DFT results

With DFT-PBE, we obtain for gamma′-PdFe3N a bulk modulus B of 197 GPa.

Calculations on Nb4AsP3 (Cm) with MACE-MPA-0 (machine-learned potential) (remark: without LO-TO splitting) yield an ω_max(Γ) of 293 cm⁻¹.

Calculations on SnHf2SiO8 (I-4m2) (+1.5% biaxial strain in the (100) plane) with DFT-PBEsol (remark: without LO-TO splitting) yield an ω_max(Γ) of 910 cm⁻¹.

Calculations on InGaAsSb (Pmm2) (on the lattice of InGaPSb) with DFT-PBEsol yield a softest optical mode frequency at q = 0 (negative if unstable) of 35.28 cm⁻¹.

With DFT-HSE06, we obtain for RuTiBa2O6 (P4/mmm) (remark: doubtful) a largest local magnetic moment (spin contribution) of 1.129 Bohr magnetons.

With DFT-PBEsol, we obtain for TiSi3C4 (P-4m2) a formation energy per atom of -0.2 eV atom⁻¹.

With LAK, we obtain for TiHf2CN2 (Imm2) (+2.25% biaxial strain in the (001) plane) an electronic DOS in a window of about ±0.2 eV centered on the Fermi energy of 0.317 states/eV per atom.

With MS2, we obtain for GaY3P4 (Pm-3m) (on the lattice of Y3InP4) (remark: doubtful) an electronic DOS in a window of about ±0.2 eV centered on the Fermi energy of 0.252 states/eV per atom.